When YZrAg (Cmcm) is calculated with DFT-r2SCAN, the bulk modulus B0 is 76 GPa. When MgGa2Se4 (R-3m) is calculated with r2SCAN+rVV10, the bulk modulus B0 is 37 GPa. When Ga8O5(BO4)(BO3)3 (Cm) is calculated with DFT-r2SCAN, the bulk modulus B0 is 145 GPa. We ran DFT-r2SCAN on SnO(SeO3) (Ima2) and found that its bulk modulus B0 is 62 GPa.